Computed values

compound	system	theory	remark	average initial-state O 1s core-level binding energy shift relative to the same atoms in the defect-free structure [eV]
InGaZnO4 in the amorphous phase	13 O atoms (those within 4 Å of the defect) at an O vacancy (charge +2; the missing O was bonded to 1 In and 2 Zn; nearest metals Zn at 2.0 Å, In at 2.2 Å, Zn at 2.4 Å, Ga at 2.7 Å and Ga at 2.7 Å)	DFT-r2SCAN	not checked against measurements; a learned potential made the glass; without the cell's charged background, about 0.2 eV higher per unit of positive charge	0.07